Compound & Symmetry & Method & Reuss-averaged bulk modulus BR at 300 K (ML potential) [GPa] & experiment \\
\hline
MgZnSn2As4 & I-4 & a learned potential, Reuss's bound at 300 K, on a structure that the potential relaxed and DFT didn't & 59.8 & - \\
Y3AlO6 & Cmc21 & a learned potential, Reuss's bound at 300 K, on a structure that the potential relaxed and DFT didn't & 148.9 & - \\
stannic oxide (SnO2) & Pbcn & a learned potential, Reuss's bound at 300 K, on a structure that the potential relaxed and DFT didn't & 208.6 & SnO2 (P42/mnm): bulk modulus = 203 GPa (polycrystal, 293 K, adiabatic) \\
CaAl2Si6O16 & P1 & a learned potential, Reuss's bound at 300 K, on a structure that the potential relaxed and DFT didn't & 62.0 & - \\
Ag2ZrTeO6 & R-3 & a learned potential, Reuss's bound at 300 K, on a structure that the potential relaxed and DFT didn't & 178.4 & - \\
NdVO3 & P2_1/m & a learned potential, Reuss's bound at 300 K, on a structure that the potential relaxed and DFT didn't & 187.3 & - \\
BaMn2O(PO4)2 & C2 & a learned potential, Reuss's bound at 300 K, on a structure that the potential relaxed and DFT didn't & 72.2 & - \\